Simulation summary

At the HSEsol level, Ba3CoC4 (space group C2/m) shows a calculated energy band gap of 0.00 eV. According to revTPSS, Ba$_{2}$O$_{10}$P$_{2}$U (space group C2/m) has a calculated energy band gap of 2.30 eV.